## InAl2Sb3 [P3m1]
DFT-PBEsol results
unit-cell edge length a: 4.443 Å
cell length c: 10.88 Å
mass density: 4.765 g/cm3
nearest-neighbor distance averaged over all atoms: 2.691 Å

## CsCl-type CoFe
SCAN results
density of states within about 0.2 eV of the Fermi energy: 0.343 states/eV per atom
average electron speed at the Fermi level: 6.657 10⁵ m/s
spin polarisation near the Fermi level: -21.91 %
maximum spin magnetic moment on a single atom: 3.045 μB
measured: ordered moment 2.8 μB (for Fe, ordered alloy, approximate, neutron diffraction and magnetization)